## CrCdF<sub>6</sub> (space group R-3, rhombohedral), on the lattice of CdMoF6
DFT (PBEsol) results
mean NN distance: 1.881 Å
average nearest-neighbor distance at the 6-coordinate Cr site: 1.830 Å

## chalcopyrite AGSe (space group I-42d, tetragonal), +1.5% shear strain between [110] and [001]
HSE06 hybrid DFT results
mean NN distance: 2.481 Å
smallest first-neighbour distance of silver: 2.658 Å
maximum first-shell bond length around silver: 2.670 Å

## CaMg2CdSe4 (space group Fmmm), on the lattice of CaMg2MnSe4
HSE06 hybrid DFT results
mean NN distance: 2.748 Å
average nearest-neighbor distance at the 6-coordinate Cd site: 2.776 Å

## BiTi<sub>2</sub>Nb<sub>2</sub>Sb (space group I4mm, tetragonal), on the lattice of Zr2Ti2BiSb
DFT (PBEsol) results
mean NN distance: 2.843 Å
average nearest-neighbor distance at the 5-coordinate Nb site: 2.895 Å

## CrBaS<sub>2</sub> (space group P4/nmm, tetragonal), spins 90° spiral
DFT (PBEsol) results
mean NN distance: 2.539 Å

## AgCo<sub>4</sub>Ti<sub>3</sub> (space group R-3m, rhombohedral), on the lattice of Ti3Co4Cu
r2SCAN meta-GGA results
mean NN distance: 2.412 Å
average nearest-neighbor distance at the 14-coordinate Ag site: 2.694 Å

## cadmium hexafluorozirconate (space group Cmme, orthorhombic), on the lattice of PbZrF6
r2SCAN meta-GGA results
mean NN distance: 2.136 Å
average nearest-neighbor distance at the 6-coordinate Cd site: 2.422 Å

## V<sub>2</sub>Nb<sub>2</sub>Ti<sub>3</sub>N<sub>7</sub> (space group R3m, rhombohedral), +2.25% biaxial strain in the (0001) plane, other dimensions held
r2SCAN meta-GGA results
mean NN distance: 2.138 Å
smallest first-neighbour distance of vanadium: 2.081 Å
maximum first-shell bond length around vanadium: 2.149 Å

## Bi<sub>2</sub>CdO<sub>6</sub> (space group C2, monoclinic), on the lattice of ZnBi2O6
r2SCAN meta-GGA results
mean NN distance: 2.064 Å
average nearest-neighbor distance at the 4-coordinate Cd site: 2.156 Å

## Zr3Pd2Ni2Bi2As2 (space group Pm), on the lattice of Zr3Pd2Ni2Bi2Sb2
r2SCAN meta-GGA results
mean NN distance: 2.606 Å
mean first-shell distance at the As site: 2.605 Å

## Co2NiCu3Sn2 (space group Pm), +1% uniaxial strain along [001], other dimensions held
DFT (PBEsol) results
mean NN distance: 2.552 Å
smallest first-neighbour distance of cobalt: 2.524 Å
maximum first-shell bond length around cobalt: 2.841 Å

## Ba4NiAsO8 (space group Cmmm), on the lattice of Ba4NiSbO8
r2SCAN meta-GGA results
mean NN distance: 2.141 Å
average nearest-neighbor distance at the 6-coordinate As site: 1.893 Å

## Zr<sub>3</sub>Si<sub>5</sub>C<sub>8</sub> (space group P3m1, trigonal), on the lattice of Ti3Si5C8
r2SCAN meta-GGA results
mean NN distance: 1.876 Å
average nearest-neighbor distance at the 4-coordinate Zr site: 2.071 Å

## PtZnF<sub>6</sub> (space group R-3, rhombohedral), on the lattice of NiPtF6
DFT (PBEsol) results
mean NN distance: 1.947 Å
average nearest-neighbor distance at the 6-coordinate Zn site: 2.012 Å

## SnInBiTe4, sheet, +2% uniaxial strain along a shortest lattice vector
DFT (PBEsol) results
mean NN distance: 2.969 Å
thickness between the outermost atoms: 10.78 Å
smallest first-neighbour distance of bismuth: 2.999 Å
maximum first-shell bond length around bismuth: 3.251 Å
transverse in-plane strain ε<sub>trans</sub>: -0.640 %

## Mo<sub>8</sub>Nb (space group I4/mmm, tetragonal), +1% biaxial strain in the (001) plane, other dimensions held
r2SCAN meta-GGA results
mean NN distance: 2.733 Å
smallest first-neighbour distance of molybdenum: 2.706 Å
maximum first-shell bond length around molybdenum: 2.787 Å

## Pt<sub>2</sub>Hf<sub>2</sub>S<sub>3</sub>Se<sub>5</sub> (space group P3m1, trigonal), +2% uniaxial strain along [1-100], other dimensions held
HSE06+D3 results
mean NN distance: 2.520 Å
smallest first-neighbour distance of sulfur: 2.418 Å
maximum first-shell bond length around sulfur: 2.546 Å

## Fe<sub>9</sub>PdPt<sub>2</sub> (space group P4/mmm, tetragonal), -1.5% uniaxial strain along [001], other dimensions held
DFT (PBEsol) results
mean NN distance: 2.576 Å
smallest first-neighbour distance of iron: 2.573 Å
maximum first-shell bond length around iron: 2.598 Å

## Pb<sub>2</sub>Zn<sub>2</sub>GeO<sub>8</sub> (space group C2/m, monoclinic), on the lattice of Zn2Sn2GeO8
r2SCAN meta-GGA results
mean NN distance: 1.940 Å
average nearest-neighbor distance at the 6-coordinate Pb site: 2.156 Å

## manganese tetraboride (space group Immm, orthorhombic), +1.5% biaxial strain in the (001) plane, other dimensions held
DFT (PBEsol) results
mean NN distance: 1.779 Å
smallest first-neighbour distance of manganese: 2.053 Å
maximum first-shell bond length around manganese: 2.204 Å

## Zn<sub>2</sub>Hg<sub>2</sub>S<sub>3</sub>Se (space group R3m, rhombohedral), on the lattice of Cd2Zn2S3Se
HSE06 hybrid DFT results
mean NN distance: 2.445 Å
average nearest-neighbor distance at the 4-coordinate Hg site: 2.532 Å

## rhombohedral BFO, +4.5% shear strain between [1-100] and [0001]
r2SCAN meta-GGA results
mean NN distance: 2.003 Å
smallest first-neighbour distance of iron: 1.936 Å
maximum first-shell bond length around iron: 2.200 Å

## Mo<sub>2</sub>S<sub>2</sub>SeTe, atomically thin sheet, +1.6% biaxial strain in its plane
HSE06 hybrid DFT results
mean NN distance: 2.465 Å
thickness between the outermost atoms: 3.463 Å
smallest first-neighbour distance of tellurium: 2.695 Å
maximum first-shell bond length around tellurium: 2.702 Å

## Bi<sub>2</sub>InSe<sub>4</sub> (space group Pbam, orthorhombic), on the lattice of InBi2S4
DFT (PBEsol) results
mean NN distance: 2.727 Å
mean first-shell distance at the Se site: 2.808 Å

## NbV2C2 (space group R-3m), on the lattice of HfV2C2
r2SCAN meta-GGA results
mean NN distance: 2.079 Å
average nearest-neighbor distance at the 6-coordinate Nb site: 2.258 Å

## Sn<sub>2</sub>Ta<sub>2</sub>La (space group I4/mmm, tetragonal), on the lattice of LaTa2Ge2
r2SCAN meta-GGA results
mean NN distance: 2.758 Å
average nearest-neighbor distance at the 5-coordinate Sn site: 2.684 Å

## CdNbI<sub>4</sub> (space group C2/m, monoclinic), +0.75% shear strain between [001] and [010]
r²SCAN+D3(BJ) results
mean NN distance: 2.855 Å
smallest first-neighbour distance of cadmium: 3.026 Å
maximum first-shell bond length around cadmium: 3.070 Å

## NiCoP (space group P4/nmm, tetragonal), +3% biaxial strain in the (100) plane, other dimensions held
r2SCAN meta-GGA results
mean NN distance: 2.183 Å
smallest first-neighbour distance of nickel: 2.272 Å
maximum first-shell bond length around nickel: 2.409 Å

## WAs2 (space group C2/m), +2.4% biaxial strain in the (100) plane, other dimensions held
r2SCAN meta-GGA results
mean NN distance: 2.571 Å
smallest first-neighbour distance of arsenic: 2.464 Å
maximum first-shell bond length around arsenic: 3.004 Å

## tin monoselenide, atomically thin sheet, +3% biaxial strain in its plane
DFT (PBEsol) results
mean NN distance: 2.679 Å
thickness between the outermost atoms: 2.684 Å
smallest first-neighbour distance of selenium: 2.679 Å
maximum first-shell bond length around selenium: 3.271 Å

## β-mercuric sulfide, -3.6% uniaxial strain along [111], other dimensions held
r2SCAN meta-GGA results
mean NN distance: 2.538 Å
smallest first-neighbour distance of sulfur: 2.538 Å
maximum first-shell bond length around sulfur: 2.555 Å

## tungsten telluride (space group Cmce, orthorhombic), on the lattice of MnTe2
r²SCAN+rVV10 results
mean NN distance: 2.757 Å
average nearest-neighbor distance at the 6-coordinate W site: 2.765 Å